DFT results

beta-Ga2O3 (space group C2/m, No. 12), substitutional Zr on the Ga site adjacent to an O interstitial (Zr(Ga)–O(i)), charge 0, spin 1/2, on the Ga site with 6 O at a mean 2.00 Å, about C1 symmetry, nucleus: Ga with 4 O at 1.83 to 1.89 Å, 2.38 Å from the atom with the most spin
functional: DD-PBE0 on HSE06 geometries
remark: this charge is never the stable one; the isotropic part lacks core polarization
gallium-69 contact hyperfine constant: -42.7 MHz
anisotropic part (A∥ − a_iso)/2 of the ⁶⁹Ga hyperfine interaction: -1.21 MHz